Ru in place of one Si atom 4.4 Å below the Si-terminated tetragonal WSi2(112) surface, Ru relaxes off the site by r2SCAN+rVV10 on rescaled rev-vdW-DF2 geometries (remark: the same calculation in rev-vdW-DF2 missed its lab check on pure metals) → substitution energy (Ru taken from solid Ru, Si returned to solid Si) 2.58 eV
amorphous SiO2 surface with 1.4 free OH/nm², etch step (*O)3Si(OH) + HF(g) + H2O(g) → (*O)3SiF + H2O(g) + H2O(g) (HF replacing OH, with H2O as the proton's relay), four-coordinate Si site, Si-O = 1.62/1.64/1.64/1.66 Å in the initial state, 1.62 Å bond dissociates, 1.45 nm² periodic cell by transition-state theory on HSE06-D3(BJ)//r2SCAN+rVV10 (remark: r2SCAN+rVV10 missed its lab check on barriers; a lower adsorbed state, with the proton already passed, may exist; one patch of a glass that a learned potential made; one site of one small amorphous model; other bonds change too; the products lie above the transition state; the surface is metastable, as it has a lower form) → log10 of the rate constant of crossing the barrier in s⁻¹ (from the adsorbed state, 25 °C) 1.0, log10 of the rate constant of crossing the barrier in s⁻¹ (from the adsorbed state, 250 °C) 5.6, log10 of the rate constant of crossing the barrier in s⁻¹ (from the adsorbed state, 600 °C) 8.0
reaction Mo(C6H6)2* → Mo(cyclo[CCHCHCHCHCH])(C6H6)* + H* on Mo(110) precovered with 9.1 NH per nm², in-plane cell area 1.75 nm² by RPBE//rev-vdW-DF2 (remark: the barrier may be too high, as the path starts above the reactants' lowest state; the layer rearranges into a higher form than its reference, and a lower one may exist) → energy of the transition state less that on the clean surface, both relative to the gas 1.21 eV
diamond cubic Si, Os(i), charge +1, spin 1/2, about D2d symmetry, nucleus: Si with 4 Si at 2.33 to 2.39 Å and 1 Os at 2.46 Å, 2.46 Å from the atom with the most spin, mean of 4 alike by DD-PBE0 on HSE06 geometries (remark: sensitive to the k-mesh) → net spin on the atom (in its Voronoi cell) 0.071 electrons
amorphous In-Zn-O with In:Zn = 1:3, Zn atom (bonded to 4 O; 2.29 Å from the defect) at interstitial H (charge +1; as a hydroxyl; nearest metals Zn at 2.3 Å, Zn at 2.4 Å, Zn at 2.5 Å, Zn at 2.6 Å and Zn at 2.7 Å) by HSE06 on r2SCAN geometries (remark: such values missed their lab check; a learned potential made the glass) → quadrupole coupling C_Q of ⁶⁷Zn -24.4 MHz
wurtzite GaN doped with 16.7% Nd on the cation sites, σ = 0, Ga40Nd8N48 SQS (one configuration), homogeneous P reversal, wurtzite → h-BN-like → inverted wurtzite by r2SCAN+rVV10 → mean travel of the anions relative to the cations 1.263 Å, effective charge of an anion over its travel -2.98 e
zinc-blende GeSi in No. 216, H(i), ordered model, q = -1, n_def = 1×10²⁰ cm⁻³, without phonon-carrier scattering by HSE06 (partly with r2SCAN force constants) + T-matrix and Boltzmann transport (remark: the same calculation in r2SCAN missed its lab check on dopants that give free carriers; from a small supercell, whose images affect the defect strongly; the real, disordered material conducts heat much less well) → mean phonon-defect scattering rate from the force-constant change alone (0.5 THz) 0.0051 ns⁻¹, mean phonon-defect scattering rate from the force-constant change alone (1 THz) 0.089 ns⁻¹, mean phonon-defect scattering rate from the force-constant change alone (1.5 THz) 0.55 ns⁻¹, mean phonon-defect scattering rate from the force-constant change alone (2 THz) 2.8 ns⁻¹, mean phonon-defect scattering rate from the force-constant change alone (3 THz) 44 ns⁻¹, mean phonon-defect scattering rate from the force-constant change alone (4 THz) 24 ns⁻¹
polar o-phase (Pca21) HfO2 (001) film with 6 layers of metal ions and vacuum on both sides, polar c axis, 2 NH3 adsorbed on each surface per 26 Å² cell, surfaces labeled by the as-cut polarization by r2SCAN+rVV10 (remark: not checked against measurements; the film left that phase as it relaxed, and what it became depends on the search) → change from the bulk in the spacing between cation layers 1 and 2 (counted from the polarization's positive face) -10.1 %, change from the bulk in the spacing between cation layers 2 and 3 (counted from the polarization's positive face) 12.1 %, change from the bulk in the spacing between cation layers 3 and 4 (counted from the polarization's positive face) -9.2 %, change from the bulk in the spacing between cation layers 4 and 5 (counted from the polarization's positive face) 12.1 %, change from the bulk in the spacing between cation layers 5 and 6 (counted from the polarization's positive face) -10.1 %